First-principles data

V2MnCoIr2Ga2 [P-4m2] by r2SCAN meta-GGA → abs(m_spin) on V (SOC) 0.88 μB, abs(m_spin) on Mn (SOC) 3.21 μB, abs(m_spin) on Co (SOC) 1.63 μB